Computed values

Within GGA-PBEsol, IrPt5Ge2Si in No. 38 is found to have a volume of 15.0 Å³/atom.
NiScF6 in No. 148 was studied in GGA-PBEsol (remark: doubtful), where its volume equals 12.7 Å³/atom.
Within mBEEF, Al4GaAs4Sb in No. 119 is found to have a volume of 24.1 Å³/atom.
Al7Ag in No. 47 was studied in HSE, where its volume equals 16.5 Å³/atom.
Pd2Nb in No. 71 (under 6 GPa pressure) was studied in GGA-PBEsol, where its volume equals 14.9 Å³/atom.
ZnRbAs in No. 187 was studied in LDA, where its volume equals 26.8 Å³/atom.
Ni2CoPt6Mg3 in No. 12 was studied in HSE (remark: doubtful), where its volume equals 14.5 Å³/atom.
RbScZnBr4Cl2 in C2 was studied in HSE, where its volume equals 33.3 Å³/atom.
half-Heusler TiIrAs in F-43m was studied in MS0, where its volume equals 17.0 Å³/atom.
Hf2CaSrN4 in No. 99 was studied in r²SCAN, where its volume equals 16.2 Å³/atom.
Within HSE, Ga2RhMg3 in No. 71 (remark: doubtful: it relaxed to a cell whose proportions differ from the given one's by over 8%) is found to have a volume of 18.0 Å³/atom.
Within r²SCAN+D3(BJ), PdSe2Br2Cl4 in No. 2 is found to have a volume of 28.3 Å³/atom.
Within MS0, LaTlSTe in R3m is found to have a volume of 33.7 Å³/atom.
B2PSb in No. 160 (+1% axial strain in the [0001] direction) was studied in LDA, where its volume equals 14.7 Å³/atom.
Ni2RuCo3Sc6 in No. 107 was studied in GGA-PBEsol, where its volume equals 15.0 Å³/atom.
BiMgCaCl in No. 166 was studied in r²SCAN+D4, where its volume equals 28.1 Å³/atom.
SrPb4Se2S3 in Immm was studied in GAM, where its volume equals 30.2 Å³/atom.
Within r²SCAN+D3(BJ), Al2ZrO5 in Cmcm is found to have a volume of 11.1 Å³/atom.
SnZn2La3 in No. 123 was studied in SG4, where its volume equals 26.5 Å³/atom.
Rb2Na2SSe in No. 99 was studied in GGA-PBEsol, where its volume equals 31.5 Å³/atom.
Y2AgAu3In2 in P-4m2 was studied in GGA-PBEsol, where its volume equals 20.4 Å³/atom.
Ca2La2Ir in P4/mmm was studied in r²SCAN+rVV10, where its volume equals 36.7 Å³/atom.
Within r²SCAN, Zn2Ag in No. 164 is found to have a volume of 15.3 Å³/atom.
Within HISS+SOC, Al2GaLa2Ge in No. 187 (-0.5% (0001) biaxial strain) is found to have a volume of 23.7 Å³/atom.
ScCa2Se3 in No. 12 was studied in LDA, where its volume equals 22.3 Å³/atom.
Within GAM, InMgBr2Cl in No. 123 is found to have a volume of 30.0 Å³/atom.
CuIn2PSe2 in I-4m2 (at 4 GPa) was studied in WC, where its volume equals 23.8 Å³/atom.
PdMoHf2 in No. 65 was studied in SevenNet-l3i5 (machine-learned potential), where its volume equals 18.4 Å³/atom.
Within r²SCAN, AuRuO3 in No. 47 is found to have a volume of 11.9 Å³/atom.
Within r²SCAN, Si2CN4 in No. 41 is found to have a volume of 13.2 Å³/atom.
Within GGA-PBEsol, Cu4Ni2PtRh in No. 42 is found to have a volume of 12.0 Å³/atom.
cadmium germanium nitride (CdGeN2) in No. 122 was studied in SevenNet-l3i5 (machine-learned potential), where its volume equals 13.5 Å³/atom.